Simulation summary

* Q³ α-cristobalite SiO2(101) surface (4.9 SiOH nm⁻²), band of the torsion of CH3 bonded to N (mixed with the skeletal bend at Hf bonded to three N and O; skeletal bend at N bonded to two C and Hf; one mode per cell) at the reacting site after the step Al-O-H* + Hf(NMe2)4 → Al-O-Hf(NMe2)3* + HNMe2 (earlier: AlMe3 monomer binds at O-H and loses Me as CH4, then H2O replaces the grafted group's Me with OH, releasing CH4 (twice)), 1.6 nm² cell: r2SCAN+rVV10 (remark: not checked against measurements; the product may have lower forms; less sure, as it couples to atoms that were held) surface-normal component of the infrared intensity per cell 0.7 km/mol